With PET-OMat-S (machine-learned potential), we obtain for NiCuAl2 (P4/mmm) a lowest Γ-point phonon frequency excluding acoustic modes (imaginary reported as negative) of 145.2 1/cm.
With MACE-MPA-0+D3(BJ) (machine-learned potential), we obtain for ordered In0.75Ga0.25Se (Pm) a lowest Γ-point phonon frequency excluding acoustic modes (imaginary reported as negative) of 45.90 1/cm.
With PBE+D3(BJ), we obtain for Sb4SSe2Te3 (Cm) a lowest Γ-point phonon frequency excluding acoustic modes (imaginary reported as negative) of 35.50 1/cm.
With PBE, we obtain for HfWTe8 (P422) a lowest Γ-point phonon frequency excluding acoustic modes (imaginary reported as negative) of 48.84 1/cm.